When gas-phase dissociative attachment (e + BCl(OH) → OH + BCl⁻) is calculated with r2SCAN-D4//ωB97X-D3(BJ) (remark: not checked against measurements), the thermochemical threshold energy at 0 K is 4.72 eV.
We ran RPBE//rev-vdW-DF2 on the reaction MoO2I2* → MoO2I* + I* on Si-terminated hexagonal MoSi2(10-11) (remark: it probably has a faster way to split; the top lies below the separated reactants or products) and found that its activation barrier from the adsorbed reactant is -0.01 eV and its energy of the transition state relative to the gas-phase reactant is -1.71 eV.